First-principles data

| Crystal | Case | Method | Remark | Zero-point correction to the reaction energy to the separated products [eV] |
|---|---|---|---|---|
| Cl-Si(100) surface (2×1, 1 Cl on each dimer atom) | etch step (*O)2(*SiCl)SiCl → the surface without it + SiCl2(g) (SiCl2 leaving, with its neighbour's Cl; O inserted in two of its back bonds), computational cell spanning 1.18 nm² in the surface plane | r²SCAN+rVV10 | for the first to leave a perfect terrace; other bonds change too | -0.12 |